Simulation summary

compound & space group & system & method & remark & density of states N(E) averaged over approximately E_F ± 0.4 eV [states/eV per atom] \\
\hline
SrAgSi & P63/mmc & - & HSE06 & - & 0.581 \\
A15 PdV3 & - & - & mBEEF & - & 1.277 \\
MoHfSb & I4/mmm, #139 & neutral Mo-on-Hf antisite (Mo_Hf), supercell size: 30 atoms & HSE12 & - & 0.268 \\
Y4PSe2S & P2/m, #10 & - & rVV10 & - & 0.386 \\
RhRu5 & C2/m, #12 & - & r2SCAN+rVV10 & - & 0.819 \\
Sn2FeHf6 & P-62m, #189 & - & r2SCAN+rVV10 & - & 0.788 \\
LaMg6Ca & P-6m2, #187 & Ag atom occupying a Mg lattice site (Ag_Mg) (site 1 of 2), 1 in every 36 substituted & r²SCAN & doubtful: the cells may differ in a second way, such as a distortion that only some of them made, so their differences needn't come from the stated change & 0.629 \\
BiNiAu & F-43m, #216 & Zn atom occupying a Ni lattice site (Zn_Ni), 1 in every 8 substituted & HSE06 & doubtful & 0.346 \\
Sc4ZrN4 & I4/m & neutral Sc vacancy, 36-atom cell & PBEsol & - & 0.314 \\
WSeTe & - & Ga atom occupying a W lattice site (Ga_W) in a sheet, 6.25% Ga doping & mTASK & - & 0.184 \\
Ag2Pd4La & I4/mmm, #139 & - & r²SCAN & - & 0.368 \\
ScMgS2 & R-3m, #166 & neutral Mg vacancy (V_Mg), supercell size: 28 atoms & r²SCAN & - & 0.383 \\
CuPSe & Pnma & - & WC & - & 0.209 \\
Zn5Rh5Sr2 & Pmmm, #47 & Ca atom occupying a Sr lattice site (Ca_Sr) (next to 12 Rh and 6 Zn), 1 in every 4 substituted & r²SCAN & - & 0.559 \\
yttrium iridate & Fd-3m, #227 & Sb atom occupying an Ir lattice site (Sb_Ir), 1 in every 8 substituted & r2SCAN+SOC & - & 0.336 \\
PdNF & P-1, #2 & Cl atom occupying a F lattice site (Cl_F), 1 in every 12 substituted & r²SCAN & doubtful: it relaxed to a cell whose proportions differ from the given one's by over 8% & 0.224 \\